MgNiN (P42/mmc) / DFT-PBE / magnetic moment per atom 0.0 μB/atom
cubic perovskite potassium manganese fluoride (Pm-3m) / DFT (r2SCAN) / heat of formation -3.0 eV/atom
GdCoSn (Pnma) / DFT-PBE / volumetric mass density 9.06 g/cc / energy relative to competing phases 32 meV atom⁻¹ / atomization energy per atom 4.42 eV/atom / DOS(EF) 0.83 per eV per atom
antiperovskite Fe3GaN (Pm-3m) / DFT-PBE / magnetic moment per atom 1.1 μB/atom
cesium lead fluoride (R3c) / DFT (r2SCAN) / calculated minimum vertical gap between the valence and conduction bands 4.11 eV
Cs3Mo2Cl9 (R3m) / r2SCAN+U / magnetic moment per atom 0.4 μB/atom
FeMoI5 (C2/m) / r2SCAN+U+rVV10 / largest site-resolved magnetic moment 3.59 Bohr magnetons / net magnetization 0.00 T / E(lowest non-FM order) − E(FM) -57.5 meV per magnetic atom
V2O3(OH) (Pmc21) / r2SCAN+U+rVV10 / volumetric mass density 4.14 g/cc / energy relative to competing phases 12 meV atom⁻¹